DFT results

| Crystal | Method | Remark | Mo-C bond length in the transition state (breaking bond) [Å] | abs(ν_imag) at the TS, rigid slab [cm^-1] | q_ads(TS), net Bader charge [e] | ΔE_ZPE‡ for the forward reaction [eV] |
|---|---|---|---|---|---|---|
| the reaction Mo(CH2CHCH2)Cp(CO)* → MoCp(CO)* + CH2CHCH2* on Mo(111) | rev-vdW-DF2 | further bonds break past the saddle | 3.02 | 52 | -2.28 | -0.10 |